DFT results

- Cs₂Ag₂SeTe in P4mm: DFT-LDA (remark: without LO-TO splitting) top zone-centre optical mode 133 cm^-1
- Ti₂VBi in P4/mmm: PET-OMat-S (machine-learned potential) (remark: without LO-TO splitting) top zone-centre optical mode 253 cm^-1